First-principles data

DFT-PBEsol run on MgAlCH (space group P4/mmm) finished: heat of formation = 0.10 eV atom⁻¹